Simulation summary

A neutral Ge-on-Si antisite (site 3 of 4) in Si4GeSn3 in P3m1 (32-atom cell, from the pure elements) was studied in PBEsol, where its defect formation enthalpy ΔHf equals -0.11 eV. Within AM05, the (010) surface of Cs2K2OsO4 in C2/m (d_slab = 12.8 Å) (remark: doubtful: the gap is so narrow that the bands may be crossed or inverted) is found to have a calculated energy gap of 0.10 eV. ScPd6Ge2 in P-62m was studied in HISS, where its N(E) within ~0.4 eV of EF equals 0.193 states/eV per atom. Experimentally, undoped Pb3O4 (red lead, P42/mbc) has a band gap of 2.14 eV. Ruthenium at the lead position (site 2 of 2) in Pb3O4 in Pbam (1/12 substitution) was studied in DD-r2SCANH, where its calculated widest DOS gap near the Fermi level EF equals 1.615 eV and its calculated HOMO-LUMO gap equals 1.615 eV. The (010) surface of CsPbAs in R3m (d_slab = 6.5 Å) was studied in HSE06, where its mean nearest-neighbour (NN) spacing equals 2.968 Å, its vertical distance between the film's topmost and bottommost nuclei equals 5.742 Å and its minimum atomic pair distance r_min equals 2.681 Å. The (010) surface of Au3Ag2CuIn2 in Cm (d_slab = 4.5 Å) was studied in PBEsol, where its surface formation energy equals 0.91 J/m2. Within PBEsol, Nb4V3MoCr16 in P-43m is found to have a formation energy of 0.02 eV/atom. Pb7SSe4Te2 in I4mm was studied in r2SCAN, where its lattice constant a equals 4.431 Å and its lattice parameter c equals 44.17 Å. Within PBEsol, lead at the calcium position in cotunnite-type CaF2 (1/8 substitution) is found to have a ΔE_sub of 4.95 eV. Within mTASK, BaFeRhAs2 in I-4m2 is found to have a N(E) within ~0.2 eV of EF of 0.319 states/eV per atom. Within HISS, the (100) surface of Rb3Mn2Br7 in I4/mmm (d_slab = 7.9 Å) (remark: not the ground state) is found to have an electron affinity of 2.26 eV. Within PET-OMat-S+D3(BJ) (machine-learned potential), a neutral missing sulfur atom (next to 3 Hf) in HfPtS4 in P-3m1 (24-atom supercell, elemental reference states) is found to have a defect formation enthalpy ΔHf of 4.09 eV. Bi substituting for In in InGaZnO4 in R3m (1 in 4) was studied in HSE06, where its ΔE_sub equals 2.12 eV. Within PBEsol, the (11-20) surface of Ta3Ru4Al in R-3m (4.4 Å film) is found to have a vacuum work function of 4.55 eV. Within PBEsol, CaCu3O4 in Pm-3n is found to have a N(E) within ~0.4 eV of EF of 0.399 states/eV per atom. Within PBEsol, the (100) surface of Ca2Pd2Bi in C2/c (d_slab = 9.7 Å) is found to have an ionisation energy of 2.91 eV. Iridium at the zirconium position in ZrSiO4 in I41/amd (1/6 substitution) was studied in PBEsol, where its net spin magnetic moment per cell equals 0.999 μB and its highest spin magnetic moment among all atomic sites equals 0.664 μB. Within PBEsol, In2AlBSb4 in Amm2 is found to have a volume of 28.6 Å³/atom. Within HSE06, ZnAlAsS in R3m is found to have a calculated min. direct gap of 2.210 eV. Within HSE06+D3, an ultrathin sheet of ordered Sn0.75Ge0.25SSe in Pm (2L) is found to have a mean nearest-neighbour (NN) spacing of 2.541 Å, a distance between the outermost atomic planes of 9.559 Å and a mean interlayer d-spacing of 6.260 Å. Within r2SCAN+SOC, a neutral scandium-on-silver antisite defect in Mg2Sc2Au2AgZn in P-4m2 (32-atom simulation cell) is found to have a N(E) within ~0.4 eV of EF of 0.522 states/eV per atom. Within GAM, zirconium at the molybdenum position in TaMoN in P4/nmm (1/8 substitution) is found to have a N(E) within ~0.4 eV of EF of 0.331 states/eV per atom. Experimentally, Ti (hcp, P63/mmc) has a work function of 4.33 eV. The (10-11) surface of Ti in P6/mmm (d_slab = 15.9 Å) was studied in PBEsol, where its vacuum work function equals 4.05 eV. Within r2SCAN, the (11-20) surface of KPF6 in R-3 (d_slab = 14.6 Å) is found to have a surface formation energy of 0.13 J/m2.